Simulation summary

Within hybrid DFT (HSE06), Na₂CdZnP₂ (sodium cadmium zinc phosphide) [P2₁/m, No. 11] is found to have a calculated least direct gap of 1.30 eV, a density of 4.08 g/cm³ and an energy above competing phases of 13 meV/atom. Mg₂PbP₂ (magnesium lead phosphide) [P3̄m1, No. 164] was studied in r2SCAN+rVV10, where its volume equals 22.5 Å³/atom. Within hybrid DFT (HSE06), NaCaBO₃ [C2/m, No. 12] is found to have a calculated band gap of 4.77 eV. Within DFT (r2SCAN), LiZnPO₄ [Pnma, No. 62] is found to have an energy of formation of -2.31 eV/atom. NiGaAl [F-43m] was studied in DFT (r2SCAN), where its width of the hyperbolic range of photon energy equals 0.00 eV, its chroma C* equals 16, its lightness L* equals 76, its redness a* equals 12, its yellowness b* equals 12 and its least plasma energy over polarisations equals 8.31 eV. LaYS₃ (lanthanum yttrium sulfide) [R3c, No. 161] was studied in DFT (r2SCAN), where its volume equals 27.2 Å³/atom. HfBBr [R3m, No. 160] was studied in r2SCAN+rVV10, where its least plasma energy over polarisations equals 0.91 eV, its share of sunlight that a flat surface absorbs equals 58 %, its plasmonic quality −ε1/ε2 at 633 nm equals 0.00, its reflectance at 633 nm equals 43 % and its contrast of the reflectance between polarisations at 633 nm equals 17 points. Na₅Ir₂HF₁₂ [P1, No. 1] was studied in DFT (r2SCAN), where its highest vibration at Γ, without the longitudinal shift equals 1652 cm⁻¹, its frequency of the strongest infrared line equals 1652 cm⁻¹, its share of the strongest infrared line in the strength of all equals 56 %, its strength of the strongest infrared line equals 4731 km/mol per formula unit and its strength per volume of all the infrared lines equals 33.00 km/mol per Å³. LiSc2O3 [Cmmm] was studied in r2SCAN, from the optical spectrum, where its plasma energy of the free electrons equals 4.58 eV. K₂TaSbO₆ [R3, No. 146] was studied in DFT (r2SCAN), where its net moment equals 0.00 μB/atom. Within hybrid DFT (HSE06), Sr2PtTiO6 [I4/m] is found to have a calculated band gap of 2.58 eV. GaAlCl₄ (gallium aluminum chloride) [I4̄2m, No. 121] was studied in the Bethe-Salpeter equation (on r2SCAN's bands), where its binding energy of the lowest singlet exciton by the Bethe-Salpeter equation equals 0.956 eV, its height of the first bright exciton above the lowest singlet equals 0.000 meV, its total oscillator strength of the first bright exciton equals 7.46 per nm³, its best-polarised oscillator strength of the first bright exciton equals 11.2 per nm³ and its height of the lowest singlet exciton above the lowest triplet equals 1162.5 meV. SrAg₄Cd intermetallic [P6̄m2, No. 187] was studied in DFT (r2SCAN), where its volume equals 22.3 Å³/atom. Within hybrid DFT (HSE06), Li₇Mg₄N₅ (lithium magnesium nitride) [R3̄m, No. 166] is found to have a calculated least direct gap of 0.78 eV. Within HSE06, on the structure from r2SCAN+rVV10, of the electrons alone, at long wavelengths, Li₂ZnCl₄ (lithium zinc chloride) [Fd3̄m, No. 227] is found to have a birefringence in HSE06 of 0.000 and a refractive index in HSE06 of 1.719. ScBi intermetallic [P6₃/mmc, No. 194] was studied in DFT-PBEsol, where its density equals 7.97 g/cm³ and its states at Fermi level equals 0.23 per eV per atom. Within hybrid DFT (HSE06), LiCuSe (lithium copper selenide) [P4/nmm, No. 129] is found to have an energy of formation of -0.83 eV/atom. TaVTc₂ intermetallic [Fm3̄m, No. 225] was studied in DFT (r2SCAN), where its calculated band gap equals 0.00 eV. Within DFT (r2SCAN), BiPaO₄ (bismuth protactinium oxide) [R3̄m, No. 166] is found to have an electronic permittivity of 6.19, a lowest optical vibration at Γ of 51 cm⁻¹ and a highest vibration at Γ, with the longitudinal shift of 592 cm⁻¹. Within r2SCAN+rVV10, ZnBN [P6̄m2, No. 187] is found to have a calculated band gap of 0.00 eV. Within PBE, from the optical spectrum, PtGaAl intermetallic [F4̄3m, No. 216] (wavelength: 800, thickness: 10) is found to have a plasma energy of the free electrons of 8.00 eV. Within r2SCAN+rVV10, CdSeO₃ [R3̄, No. 148] is found to have a net moment of 0.00 μB/atom. Within r2SCAN+D4, BiOBr₂ [C2/m, No. 12] is found to have an energy of formation of -0.94 eV/atom. Pt₂InSb (platinum indium antimonide) [Pbcm, No. 57] was studied in DFT (r2SCAN), where its density equals 12.73 g/cm³, its energy above competing phases equals 14 meV/atom, its cohesive energy equals 4.64 eV/atom and its states at Fermi level equals 0.38 per eV per atom.